Simulation summary

| Compound | Space group | System | Method | Mean outward displacement of first-shell atoms from the defect site [Å] | Largest displacement magnitude among host-lattice atoms [Å] |
|---|---|---|---|---|---|
| MgZnSe2 | Cm, no. 8 | V_{Mg}^{0} (site 2 of 2), 32-atom supercell under +0.8% (10-10) biaxial strain ({211} of the parent cubic lattice) | PBEsol | -0.126 | 0.169 |
| Ti2AgAl3 | Amm2, no. 38 | Ag_{Al}^{0} (site 2 of 3), 36-atom simulation cell | r2SCAN | 0.014 | 0.115 |
| CaYAuAg | F-43m | neutral Ca vacancy, 32-atom cell | r2SCAN | 0.061 | 0.120 |
| KYO2 | P63/mmc, no. 194 | V_{K}^{0}, 32-atom simulation cell | PBEsol | 0.096 | 0.097 |
| VSn4S5Se5 | P3m1, no. 156 | v_{Sn}^{0} (site 3 of 4), 45-atom simulation cell | rVV10 | -0.152 | 0.180 |
| IrCo3Si2 | Pmc21, no. 26 | Si_{Co}^{0} (next to 4 Co, 4 Ir and 5 Si), 24-atom simulation cell | r2SCAN | 0.013 | 0.448 |
| MgHg2Zn2S5 | R3m | neutral Mg-on-Zn antisite (site 2 of 2), 30-atom cell | HSE06 | 0.074 | 0.080 |
| YB | Cmcm, no. 63 | V_{Y}^{0}, 36-atom simulation cell | r2SCAN | 0.006 | 0.203 |
| MgSn3 | I4/mmm | neutral Mg vacancy, 32-atom cell | r2SCAN | -0.037 | 0.058 |
| Mo3Ir2Cu3 | R32, no. 155 | V_{Ir}^{0}, 32-atom simulation cell | r2SCAN | -0.031 | 0.129 |
| Hf5C4N | C2/m | neutral Hf vacancy (next to 4 C and 2 N), 30-atom cell | r2SCAN | 0.134 | 0.154 |
| Sr2MgAu3Ga4 | P-4m2, no. 115 | V_{Au}^{0} (5-fold site), 30-atom simulation cell | PBEsol | -0.196 | 0.298 |
| In3Ga5P7As | Pmm2 | neutral In-on-P antisite (site 1 of 7), 32-atom cell | r2SCAN | 0.194 | 0.202 |
| Pt3Cu2Al10 | I4/mmm, no. 139 | V_{Al}^{0} (next to 6 Al, 2 Cu and 2 Pt), 30-atom simulation cell | r2SCAN | 0.001 | 0.043 |
| HfZr2Ni4Bi4 | Fmm2, no. 42 | V_{Bi}^{0} (8-fold site), 33-atom simulation cell | r2SCAN | -0.013 | 0.171 |
| La2Ni2Zn | Immm, no. 71 | V_{La}^{0}, 30-atom simulation cell | r2SCAN | -0.026 | 0.507 |